Calculated properties

At the RPBE level, the (0001) facet of lead vanadate fluorapatite (Pb5V3O12F) (remark: relaxed again to a volume 11% larger than its try's) shows an adsorption energy of NH3 by RPBE of -0.37 eV.

At the RPBE level, the (01-18) surface of HfZr3N4 (R-3m) (slab: large) shows an adsorption energy of NH3 by RPBE of -0.54 eV.